Calculated properties

* N-incorporated SiO2 on the polar surfaces of 4H-SiC, O atom (bonded to 2 Si at 1.59 to 1.61 Å with an angle of 137°; 3.7 Å from the defect's centre; 3.1 Å into the amorphous SiO2 from the interface at the Si face (0001) of 4H-SiC) at a Si dangling bond (backed by three C) with added F (charge 0; at the interface at the Si face (0001) of 4H-SiC) in a stack: HSE06 ΔSCF (remark: atoms' shifts narrowly missed their lab check; one small model of the interface) core-level O 1s binding-energy shift (relative to the mean line inside the amorphous SiO2 without the defect) -0.33 eV
* Bi at the Σ3 (111)[1-10] symmetric tilt grain boundary in bcc Mo, substituting on the most compressed Mo site, one solute atom per 0.69 nm²: DFT-r2SCAN (remark: this method missed its lab check) segregation energy from a substitutional site in bulk Mo (negative if bound) -0.53 eV
* GaP (space group F-43m), hydrogen interstitial at the P-core 30-degree Shockley partial, Burgers vector 1/6⟨112⟩, line along ⟨110⟩, glide plane (111), core structure: glide set, with its core atoms paired along the line, one defect per 15.4 Å of line: DFT-r2SCAN (remark: this method missed its lab check in Si; includes the potential of a charged line, which depends on the cell) binding energy to the dislocation (positive if they attract, Fermi level at mid-gap, charge -1 at the core and +1 in the bulk) 1.96 eV, binding energy to the dislocation (positive if they attract, charge +1) 0.31 eV, binding energy to the dislocation (positive if they attract, charge -1) 2.17 eV
* the reaction chd* → cyclo[CH2CHCHCHCHCH]* + H* on Ru(0001) precovered with 5.9 CH3 per nm², 1.02 nm² cell, chd: 1,3-cyclohexadiene: r2SCAN+rVV10//rev-vdW-DF2 (remark: the same calculation in rev-vdW-DF2 missed its lab check on clean surfaces' barriers; any barrier to entering the layer is left out) energy of the transition state relative to the gas-phase reactant -1.24 eV